{"compound": "rhombohedral ordered Cd0.5Hg0.5Se0.5Te0.5 (11-20) surface", "space_group": "R3m", "system": "9.1 Å thick layer", "method": "PW91", "electron affinity (EA) [eV]": 4.15}
{"compound": "BiSbTe3", "space_group": "Cm", "system": "sheet, 1 layer", "method": "PBE+D3(BJ)", "me* [m_0]": 0.10}
{"compound": "orthorhombic Cs2ZrPAs (010) surface", "space_group": "Immm", "system": "5.3 Å thick layer", "method": "RPBE", "calculated band gap Eg [eV]": 0.00}
{"compound": "ScCuP2", "space_group": "P4/nmm", "method": "MACE-MPA-0 (machine-learned potential)", "remark": "without LO-TO splitting", "maximum zone-center phonon frequency (no LO-TO splitting) [cm^-1]": 287}
{"compound": "monoclinic Pb3Cd2Te5", "space_group": "C2/m", "method": "GGA-PBEsol", "ΔEf [eV atom⁻¹]": -0.31}
{"compound": "orthorhombic SiO2 (100) surface", "space_group": "Pna2_1", "system": "5.1 Å thick layer", "method": "GGA-PBEsol", "average distance from each atom to its closest neighbor [Å]": 1.621, "z_max − z_min of the slab's atomic positions [Å]": 2.489, "minimum distance between any two atoms [Å]": 1.602}
{"compound": "monoclinic ZrSn3Si4S2O14", "space_group": "Pm", "method": "SCAN", "remark": "doubtful: it includes the strain energy of another functional's geometry", "enthalpy of mixing ΔH_mix from the Cm end members Zr2Si2SO7 and Sn2Si2SO7 [meV per atom]": -13.82}
{"compound": "orthorhombic WTiO4 (100) surface", "space_group": "Imm2", "system": "4.0 Å thick layer", "method": "r²SCAN", "maximum site-projected spin moment [μ_B]": 1.090}
{"compound": "orthorhombic HfZrTiN3", "space_group": "Imm2", "method": "PET-MAD-S 1.6 (machine-learned potential)", "ΔEf [eV atom⁻¹]": -1.94}
{"compound": "zinc-blende GaSb (110) surface", "system": "6.6 Å thick layer", "method": "DFT-LDA", "remark": "doubtful: it includes the strain energy of another functional's geometry", "surface energy σ [J/m²]": 0.66}
{"compound": "orthorhombic TiVSi4 (010) surface", "space_group": "Amm2", "system": "7.0 Å thick layer", "method": "BLYP", "density of states within about 0.2 eV of the Fermi energy [states/eV per atom]": 0.542}
{"compound": "orthorhombic ordered Ti2TaMo0.5W0.5Si4", "space_group": "Amm2", "method": "DFT-LDA", "remark": "doubtful: it includes the strain energy of another functional's geometry", "ΔEf [eV atom⁻¹]": -0.42}